Simulation summary

Task: estimate the DFT-PBEsol result for mercury on the gallium site (HgGa) in In<sub>3</sub>GaAlP<sub>5</sub> in R3m (1 in 4).
Answer: substitution energy 1.5 eV

Q: What does vdW-DF-cx give for lead on the bismuth site (PbBi) in half-Heusler YNiBi in F-43m (1 in 8) (remark: doubtful: it includes the strain energy of another functional's geometry)?
A: The substitution energy is 0.7 eV.

Q: What does DFT-PBEsol give for tin on the antimony site (SnSb) in B<sub>2</sub>AsSb in R3m (1 in 7) (remark: doubtful: it includes the strain energy of another functional's geometry)?
A: The substitution energy is 0.7 eV.

Task: estimate the r2SCAN+rVV10 result for S on the Br site (S_Br) in RbSn2AsBr2 in No. 187 (1 in 8) (remark: doubtful).
Answer: substitution energy 0.9 eV

Q: What does DFT-PBEsol give for antimony on the tungsten site (SbW) in WMoS<sub>3</sub>Te in P3m1 (1 in 4) (remark: doubtful: it includes the strain energy of another functional's geometry)?
A: The substitution energy is 4.5 eV.

Q: What does MACE-MPA-0 (machine-learned potential) give for bismuth on the tin site (BiSn) in SnGeO<sub>4</sub> in P-42<sub>1</sub>m (1 in 4)?
A: The substitution energy is 2.6 eV.

Task: estimate the DFT-PBEsol result for titanium on the hafnium site (TiHf) in Hf<sub>2</sub>Au in I4/mmm (under -0.75% of biaxial strain in the (001) plane, 1 in 18).
Answer: substitution energy 0.2 eV

Q: What does DFT-PBE give for boron on the carbon site (BC) (next to 2 Mo, 1 Nb and 3 Zr) in Zr<sub>2</sub>NbMoC<sub>4</sub> in P-1 (1 in 16)?
A: The substitution energy is 0.2 eV.

Task: estimate the DFT-PBE result for Si substituting for In (4-fold site) in In2CS in R3m (1 in 26) (remark: doubtful).
Answer: substitution energy 0.2 eV

Task: estimate the DFT-PBE result for phosphorus on the sulfur site (PS) (next to 3 W) in NbWS<sub>4</sub> in P-6m2 (1 in 16) (remark: doubtful: it includes the strain energy of another functional's geometry).
Answer: substitution energy 1.8 eV

Q: What does PET-OMat-S (machine-learned potential) give for aluminum on the germanium site (AlGe) in GeCS<sub>4</sub> in I-4 (1 in 5)?
A: The substitution energy is -1.2 eV.

Task: estimate the DFT-r2SCAN result for Bi substituting for Hg in CdHgZn2Se2S2 in Pm (1 in 4) (remark: doubtful).
Answer: substitution energy 1.3 eV

Q: What does DFT-PBE give for Co substituting for Pd in PdSbTe in P213 (1 in 8)?
A: The substitution energy is 0.6 eV.

Q: What does DFT-r2SCAN give for zinc on the gallium site (ZnGa) (site 1 of 2) in InGa<sub>2</sub>P<sub>3</sub> in P3m1 (1 in 8)?
A: The substitution energy is 0.9 eV.

Q: What does DFT-PBE give for silver on the zinc site (AgZn) (site 5 of 5) in Mg<sub>2</sub>Zn<sub>5</sub>O<sub>7</sub> in R3m (1 in 15)?
A: The substitution energy is 3.7 eV.

Q: What does PW91 give for Mn substituting for In (site 1 of 2) in In2Ga2Se3Te in P3m1 (1 in 8) (remark: doubtful: it includes the strain energy of another functional's geometry)?
A: The substitution energy is 0.9 eV.

Q: What does SevenNet-0 (machine-learned potential) give for tantalum on the tin site (TaSn) (site 2 of 2) in Sn<sub>3</sub>GeO<sub>8</sub> in Immm (1 in 6)?
A: The substitution energy is -3.4 eV.

Q: What does DFT-r2SCAN give for germanium on the silicon site (GeSi) (14-fold site) in TiTaSi<sub>4</sub> in F222 (1 in 24)?
A: The substitution energy is 0.4 eV.

Q: What does PBE+D3(BJ) give for Hf substituting for Zr (site 2 of 2) in ZrSnSSe3 in Cm (1 in 6)?
A: The substitution energy is 0.0 eV.

Q: What does DFT-PBE give for Cu substituting for Hg in Cd2HgZnSe4 in P1 (1 in 4)?
A: The substitution energy is 0.7 eV.

Q: What does DFT-PBE give for oxygen on the nitrogen site (ON) in InGaNAs in R3m (1 in 7)?
A: The substitution energy is -2.4 eV.

Q: What does optB88-vdW give for antimony on the germanium site (SbGe) (next to 3 Ge and 1 Si) in Ge<sub>2</sub>Si in Pmn2<sub>1</sub> (1 in 16) (remark: doubtful: it includes the strain energy of another functional's geometry)?
A: The substitution energy is 1.0 eV.

Q: What does r2SCAN+rVV10 give for magnesium on the indium site (MgIn) (site 2 of 5) in In<sub>5</sub>AlAs<sub>6</sub> in P1 (1 in 20) (remark: doubtful: it includes the strain energy of another functional's geometry)?
A: The substitution energy is 0.1 eV.

Q: What does DFT-PBE give for chlorine on the oxygen site (ClO) (next to 1 Ir and 2 Pt) in IrPtO<sub>4</sub> in P-42<sub>1</sub>m (1 in 16)?
A: The substitution energy is 2.6 eV.

Task: estimate the DFT (LDA) result for palladium on the platinum site (PdPt) in Pt<sub>2</sub>Si<sub>3</sub> in P6<sub>3</sub>/mmc (1 in 12) (remark: doubtful: it includes the strain energy of another functional's geometry).
Answer: substitution energy 0.5 eV

Task: estimate the PET-OMat-S (machine-learned potential) result for lead on the gallium site (PbGa) in In<sub>2</sub>GaP<sub>2</sub>Sb in P3m1 (1 in 4).
Answer: substitution energy 0.9 eV

Task: estimate the DFT-PBE result for potassium on the calcium site (KCa) in cubic perovskite calcium tin oxide (1 in 8).
Answer: substitution energy 3.2 eV

Task: estimate the PW91 result for nitrogen on the oxygen site (NO) in cubic silver(I) oxide (1 in 8) (remark: doubtful: it includes the strain energy of another functional's geometry).
Answer: substitution energy 2.9 eV

Task: estimate the MACE-MPA-0 (machine-learned potential) result for antimony on the tellurium site (SbTe) (next to 3 Ti) in a sheet of TiPtSe<sub>2</sub>Te<sub>2</sub> (1 in 8).
Answer: substitution energy 1.1 eV

Q: What does PET-OMat-S (machine-learned potential) give for P substituting for Te (next to 3 W) in NbWTe4 in P-6m2 (1 in 16) (remark: doubtful: it includes the strain energy of another functional's geometry)?
A: The substitution energy is 0.3 eV.

Task: estimate the DFT-PBEsol result for antimony on the germanium site (SbGe) in GeSi<sub>3</sub> in R-3 (1 in 8) (remark: doubtful: it includes the strain energy of another functional's geometry).
Answer: substitution energy 0.5 eV

Task: estimate the DFT-PBE result for Sn substituting for N in zinc-blende GaN in F-43m (1 in 27).
Answer: substitution energy 7.7 eV